Simulation summary

α-Si3N4 (space group P31c), Sr on Si's site, site 6c at 0.08 0.51 0 by r2SCAN with HSE06 band edges → number of unpaired electrons in the +3 charge state 1, number of unpaired electrons in the +2 charge state 0.00, number of unpaired electrons in the -1 charge state 1, number of unpaired electrons in the -2 charge state 0.00